First-principles data

compound	case	theory	remark	total energy of the corresponding bulk phase relative to the bulk m-phase (P21/c) [meV per cation]
a free-standing (110) film of 6 cation layers cut from tetragonal (P42/nmc) HfO2	indexed on a 3.6 × 3.6 × 5.2 Å cell, 1×2 cell, bare, held to its symmetry	PBEsol on r2SCAN+rVV10 geometries	not checked against measurements	134.8
Pca2_1 ZrO$_{2}$ (001) slab in vacuum (3 cation layers)	polar axis c, 1×2 cell, with 1 × (O²⁻ added on the positive face and O²⁻ taken off on the negative face) per 53 Å² cell	r2SCAN+rVV10	not checked against measurements	34.8